Computed values

Crystal & Space group & expt. & Theory & Formation energy [eV per atom] \\
\hline
YRh$_{2}$Sn & I4/mmm, no. 139 & - & optB88-vdW & -0.7 \\
B2 ruthenium monosilicide & - & RuSi (phase not stated): formation enthalpy -67 kJ/mol (298 K) & DFT-r2SCAN & -0.6 \\